First-principles data

| Compound | Symmetry | System | Theory | Result |
|---|---|---|---|---|
| ilmenite-type ZnSnO3 | R-3 | Ta substituting for Sn, 7.14% Ta | r2SCAN meta-GGA | lattice constant a 5.310 Å; lattice constant c 14.09 Å; mean distance from the doped site to its 6 nearest neighbours 2.007 Å; change in volume per atom 0.575 % |
| Sn3Si4C3 | P1, triclinic | boron substituting for carbon (site 3 of 3), 1 in 9 | r2SCAN meta-GGA | lattice constant a 3.404 Å; lattice constant b 5.130 Å; lattice constant c 10.07 Å; mean distance from the doped site to its 2 nearest neighbours 2.043 Å; change in volume per atom 1.938 % |